We ran transition-state theory on r2SCAN+rVV10 on RuO4 adsorbed on a full inhibitor layer of methanesulfonic acid (bound by MeSO3H + OH* → CH3SO3* + H2O; 3.4 per nm²) on a-SiO₂ with an OH site density of 4.1 sites/nm² (surface cell area 1.45 nm²) (remark: not checked against measurements; one patch of a glass that a learned potential made; the slab has a lower form; with estimated vibrations) and found that its Arrhenius activation energy of molecular desorption (250 °C) is 0.44 eV, its log10 of the prefactor of molecular desorption in s⁻¹ (250 °C) is 15.4, its log10 of the rate constant of molecular desorption in s⁻¹ (150 °C) is 10.1, its log10 of the rate constant of molecular desorption in s⁻¹ (250 °C) is 11.1 and its log10 of the rate constant of molecular desorption in s⁻¹ (350 °C) is 11.8.
When an O atom (bonded to 1 In, 1 Ga and 1 Zn; 3.87 Å from the defect) at interstitial H (charge +1; as a hydroxyl; nearest metals Ga at 2.3 Å, Zn at 2.5 Å, In at 2.6 Å, Ga at 2.8 Å and Zn at 3.4 Å) in low-density non-crystalline InGaZnO₄ (mass density 5.24 g/cm³) is calculated with HSE06 on r2SCAN geometries (remark: such values missed their lab check; a learned potential made the glass; includes a lasting rearrangement of the glass), the quadrupole coupling C_Q of ¹⁷O is 5.21 MHz.
We ran DD-PBE0 on HSE06 geometries on Ge on Si's site next to interstitial Fe in diamond cubic Si (Fd-3m) (charge +1, spin 3/2, about Cs symmetry, nucleus: Si with 4 Si at 2.33 to 2.39 Å and 1 Fe at 2.47 Å, 2.47 Å from the atom with the most spin) (remark: the isotropic part lacks core polarization) and found that its isotropic ²⁹Si hyperfine coupling a is 4.34 MHz and its axial ²⁹Si hyperfine coupling b (A∥ = a + 2b) is 1.11 MHz.
We ran one-shot HSE06 on r2SCAN+rVV10 orbitals and geometries on a nonpolar o-phase (Pbcn) ZrO₂ (111) film with 5 layers of metal ions and vacuum on both sides (indices for (a, b, c) = (5.0, 5.6, 5.2) Å, 1 HF(ads) per 48 Å² on each side) (remark: not checked against measurements; the Pbcn crystal isn't quite a minimum; it may have no barrier to the lower form; sensitive to the arrangement of H; only metastable) and found that its change in ionisation energy from the bare film (from the bulk band edge, mean of both faces) is 0.40 eV.
When (2,4-dimethylpentadienyl)(ethylcyclopentadienyl)ruthenium adsorbed on a full inhibitor layer of acetylacetone (enol) (bound by Hacac → C5H7O2* + ½ H2; 2.5 per nm²) on bare (0001) face of ruthenium (surface cell area 1.57 nm², p = 10 Pa) is calculated with transition-state theory on rev-vdW-DF2//r2SCAN+rVV10 (remark: not checked against measurements; with estimated vibrations), the log10 of the equilibrium fractional coverage by the intact molecule, ignoring reactions (250 °C) is -7.6.
We ran harmonic transition-state theory on rev-vdW-DF2 on the surface reaction Al(CH₃)₃Cl_ads → Al(CH₃)₂Cl_ads + CH₃_ads at the Al/Ni-terminated (110) surface of NiAl (remark: this method missed its lab check on barriers) and found that its log10 of the forward rate constant in s⁻¹ (200 °C) is 11.1, its log10 of the forward rate constant in s⁻¹ (300 °C) is 11.6, its log10 of the forward rate constant in s⁻¹ (400 °C) is 11.9 and its log10 of the backward rate constant in s⁻¹ (300 °C, per site at unit coverages) is 7.2.
We ran r2SCAN on rhombohedral alumina (Al₂O₃) (R3̄c) (corundum-type, isotropic in-plane tensile strain in (0001), zero stress normal to the plane) (remark: past the first instability in r2SCAN) and found that its lowest phonon frequency (over a small supercell's wavevectors without the translations, negative if imaginary, at 16% biaxial strain) is 0.75 THz.
When an O atom (in C5MoO5; bonded to C; O-C 1.15 Å) of the adsorbed product of the step Mo(CO)6 → Mo(CO)5* + CO on hydroxylated monoclinic HfO₂ (1̄11) facet with 2.3 terminal OH and 2.3 μ-OH groups per nm² (coverage 0.76 × 10¹⁴ cm⁻²) is calculated with HSE06 ΔSCF on r2SCAN+rVV10 geometries (remark: not checked against measurements; the product may have lower forms), the core-level O 1s binding-energy shift (relative to O bonded to C in gaseous hexacarbonylmolybdenum) is -2.02 eV.
When the isolated neutral C–Ne diatomic system (lowest state found, impact parameter b = 0, vs. E_cm) is calculated with scalar-relativistic CCSD(T) (remark: not checked against measurements), the distance of closest approach (at 1000 eV) is 0.2438 Å and the distance of closest approach (at 3000 eV) is 0.1331 Å.
We ran r2SCAN on an O atom (bonded to 2 In and 1 Ga; 2.93 Å from the defect) at interstitial H (charge -1; as a hydroxyl; nearest metals Ga at 2.3 Å, In at 2.5 Å, In at 2.7 Å, In at 2.7 Å and In at 2.9 Å) in amorphous indium gallium oxide with an atomic In:Ga ratio of 1:1 (remark: not checked against measurements; a learned potential made the glass; metals trap two of the electrons, and in HSE06 such forms are almost never as stable as charge +1; without the cell's charged background, about 0.2 eV higher per unit of positive charge; with the core hole its sign may differ) and found that its initial-state O 1s binding-energy shift (relative to its element's mean in the defect-free film) is 0.00 eV and its initial-state O 1s binding-energy shift (relative to the same atom without the defect) is 0.07 eV.
We ran PBEsol on Cu_5 cluster adsorbed on Cu(111) (unreacted with the surface) (remark: the same calculation in r2SCAN+rVV10 missed its lab check) and found that its energy of the heaped or upright form less the flat-lying form is 0.55 eV.
When HF adsorbed on Rh(211) is calculated with RPBE//rev-vdW-DF2 (remark: the same calculation in rev-vdW-DF2 missed its lab check), the adsorption energy (negative if bound) is -0.09 eV.
When a Zn atom (bonded to 4 O at 1.90 to 2.01 Å) in amorphous indium gallium zinc oxide with an atomic ratio of In:Ga:Zn = 1:2:1 (defect-free quenched configuration #1) is calculated with LAK on r2SCAN geometries (remark: such values missed their lab check; a learned potential made the glass), the quadrupole coupling C_Q of ⁶⁷Zn is 17.3 MHz.
We ran r2SCAN+rVV10 on Sn(NMe2)4 adsorbed on TiN(111), with a full layer of NH in the places of the next N (non-dissociative adsorption, θ = 1.08 nm⁻²) (remark: an idealized termination) and found that its shortest hydrogen bond (N-H···N, from the surface's H to the acceptor) is 2.26 Å, its largest change in C-H bond length on adsorption is 0.012 Å and its largest change in Sn-N bond length on adsorption is 0.011 Å.
We ran r2SCAN+rVV10 on the reaction Si-H + H2 → Si-H + H2 of one molecule with one Si-H bond in amorphous SiC:H with a hydrogen content of 42 at.% (simulation cell Si₄₀C₄₄H₆₀) (at one 1.5 Å bond picked as typical, with the attacked Si bonded to 1 H and 3 C, and the leaving H to 1 Si, in the product) (remark: the glass is a bond-switching model) and found that its Bader charge of the attacked Si is 2.65 e and its Bader charge of the molecule's attacking H is -0.67 e.
We ran detailed balance with unit sticking on optB88-vdW//rev-vdW-DF2 on SiO(ads) on Mo(110) (remark: the same calculation in rev-vdW-DF2 missed its lab check on binding energies) and found that its log10 of the desorption rate constant in s⁻¹ (200 °C) is -17.6, its log10 of the desorption rate constant in s⁻¹ (300 °C) is -11.7 and its log10 of the desorption rate constant in s⁻¹ (400 °C) is -7.6.